1. Hf3SiO8 in P2/m, at 12 GPa: DFT-PBEsol atomic volume 10.8 Å^3/atom
2. orthorhombic ordered Mg0.5Zn0.5F2 in Cmmm: DFT (LDA) longest center-to-vertex distance in the Mg coordination polyhedron 1.975 Å